First-principles data

bare (110) face of tungsten, reaction MoOCl4 → MoOCl3* + Cl* at a full inhibitor layer of (dimethylamino)trimethylsilane (bound by SiMe3(NMe2) → SiC5H14N* + ½ H2; 2.0 per nm²), less one molecule per cell,, 1.48 nm² cell by r2SCAN+rVV10 → atoms-in-molecules (AIM) charge of the reacting W atom at the transition state 0.20 e, atoms-in-molecules (AIM) charge of the reacting Mo atom at the transition state 1.19 e, atoms-in-molecules (AIM) charge of the reacting Cl atom at the transition state -0.63 e